Simulation summary

hydroxyl-covered monoclinic ZrO2(-111) with a bridging OH density of 4.5 × 10¹⁴ cm⁻², surface Zr atom (bonded to 6 O, and to Cl of the adsorbate; 1.6 Å below the adsorbate-free surface's top heavy atom; one of 2 alike) beside the adsorbed product of the step O-H* + TiCl4 → O-TiCl3* + HCl, adsorbate coverage of 0.75 per nm²
functional: PBEsol ΔSCF on r2SCAN+rVV10 geometries
remark: its lab check passed, but had no case like this; the product may have lower forms; less sure for a transition metal in a compound
Zr 3d5/2 BE shift from the substrate signal: 0.05 eV